{"compound": "ZrMoW2Te8", "space_group": "Pm", "method": "rVV10", "mean nearest-neighbour (NN) distance of molybdenum for a coordination number of 8 [Å]": 2.859, "mean nearest-neighbour (NN) distance of tungsten for a coordination number of 8 [Å]": 2.869}